Computed values

YAlO3 in Pnma, +2% biaxial strain in the (100) plane; DD-PBE0; calculated smallest direct gap: 7.781 eV
AgNCO in P2₁/m, no. 11, at 4.5 GPa; TPSSh; calculated smallest direct gap: 4.018 eV
Cs₂SeS₂ in Cmc2₁, no. 36, -3% uniaxial strain parallel to [001]; DFT (LDA); calculated smallest direct gap: 1.070 eV
C5H5Br5 in P21/c, at 8 GPa; PBEsol0; calculated smallest direct gap: 5.227 eV